{"compound": "C2N2O3", "space_group": "Pnma, #62", "method": "HSE06+D3(BJ)", "computed band gap [eV]": 5.0}
{"compound": "InTlCl6", "space_group": "R-3, #148", "method": "DD-r2SCANH", "computed band gap [eV]": 3.1}
{"compound": "SrAg2Sn2", "space_group": "Pmmn, #59", "method": "hybrid DFT (HSE06)", "computed band gap [eV]": 0.0}
{"compound": "ZrSnS2Se2", "space_group": "P3m1", "system": "+2.4% biaxial strain in the (0001) plane", "method": "HSE06@PBE", "computed band gap [eV]": 1.4}